compound & space group & functional & result \\
\hline
ZrFeAs & I4/mmm & r2SCAN + SOC & orbital moments (spins along a, Zr) -0.013 μB; orbital moments (spins along a, Fe) 0.066 μB \\
Zr$_2$CoN & Cmcm & r2SCAN + SOC & orbital moments (spins along [1 −0.05 0], Co) 0.047 μB; orbital moments (spins along [210], Co) 0.046 μB \\
RbYMnTe$_3$ & Cmcm & r2SCAN + SOC & orbital moments (spins along [−0.04 1 0], Mn) 0.039 μB; orbital moments (spins along [1 0 0], Mn) 0.039 μB \\
MnNi$_9$Sb$_2$ & P4/mmm & r2SCAN + SOC & orbital moments (spins along c, Mn) 0.014 μB; orbital moments (spins along a, Mn) 0.016 μB \\
CsLuMnSe3 & Cmcm & r2SCAN + SOC & orbital moments (spins along [0.04 1 0], Mn) 0.022 μB; orbital moments (spins along [1 0 0], Mn) 0.020 μB \\
WCrAl & P3m1 & r2SCAN + SOC & orbital moments (spins along c, W) 0.000 μB; orbital moments (spins along c, Cr) 0.001 μB; orbital moments (spins along a, W) -0.022 μB \\
FeNi$_3$Rh$_2$ & C2/m & r2SCAN + SOC & orbital moments (spins along [0.06 0 1], Fe) 0.072 μB; orbital moments (spins along [0.06 0 1], Rh) 0.040 μB; orbital moments (spins along [1 0 −0.19], Fe) 0.054 μB; orbital moments (spins along [1 0 −0.19], Rh) 0.043 μB \\
NiPd8Ag2 & C2/m & r2SCAN + SOC & orbital moments (spins along [0.26 0 1], Ni) 0.080 μB; orbital moments (spins along [1 0 −0.85], Ni) 0.079 μB \\
MgFePd4Ga2 & P4/mmm & r2SCAN + SOC & orbital moments (spins along c, Fe) 0.052 μB; orbital moments (spins along a, Fe) 0.048 μB \\
VTc2O8 & C2/m & r2SCAN + SOC & orbital moments (spins along [−0.10 0 1], V) -0.042 μB; orbital moments (spins along [−0.10 0 1], Tc) -0.005 μB \\
SrMnGe$_3$ & P6$_3$/mmc & r2SCAN + SOC & orbital moments (spins along c, Mn) 0.016 μB; orbital moments (spins along a, Mn) 0.023 μB \\
LaMnCoP2 & I-4m2 & r2SCAN + SOC & orbital moments (spins along c, Mn) 0.007 μB; orbital moments (spins along c, Co) 0.074 μB; orbital moments (spins along [1 −1 0], Mn) 0.022 μB \\
TiMnPd2 & I4/mmm & r2SCAN + SOC & orbital moments (spins along c, Ti) -0.015 μB; orbital moments (spins along c, Mn) 0.012 μB; orbital moments (spins along a, Ti) 0.006 μB; orbital moments (spins along a, Mn) 0.007 μB \\
FeCoIr$_6$ & P4/mmm & r2SCAN + SOC & orbital moments (spins along c, Fe) 0.067 μB; orbital moments (spins along c, Co) 0.048 μB; orbital moments (spins along a, Fe) 0.096 μB; orbital moments (spins along a, Co) 0.064 μB \\
MnGaCl$_5$ & C2/c & r2SCAN + SOC & orbital moments (spins along b, Mn) 0.005 μB; orbital moments (spins along [1 0 0.46], Mn) 0.005 μB \\
RbFeSe$_2$ & C2/c & r2SCAN + SOC & orbital moments (spins along b, Fe) 0.068 μB; orbital moments (spins along [201], Fe) 0.067 μB \\